compound  symmetry  system  method  remark  DOS within ~0.4 eV of E$_{F}$ [states/eV per atom]
TiSnS$_{3}$Te  P3m1, no. 156  -  LDA  doubtful  0.220
TaMoS$_{3}$Se  P3m1, no. 156  P incorporated on the S sublattice (site 1 of 3), 1-in-12 replacement  r2SCAN  -  0.327
Hf$_{4}$C$_{3}$N  R$\bar{3}$m, no. 166  B incorporated on the C sublattice (site 2 of 2), 1-in-12 replacement  PBE  -  0.146
TaW$_{3}$Se$_{8}$  Pmm2, no. 25  neutral antisite Ta on the W sublattice (site 1 of 3), 24-atom supercell  PBEsol  doubtful  0.302
AgSn$_{2}$  Fm$\bar{3}$m, no. 225  Ga incorporated on the Sn sublattice, 1-in-16 replacement  r2SCAN+D3(BJ)+SOC  doubtful  0.463
CsHg$_{2}$  Fd$\bar{3}$m, no. 227  -  revPBE  doubtful  0.749
Ge2SiC  P3m1  Ga substituting for Ge (next to 1 C), 1 in 18  GFN1-xTB (tight binding)  -  0.194
Ta$_{3}$S$_{4}$  C2/m, no. 12  -  LDA  -  0.441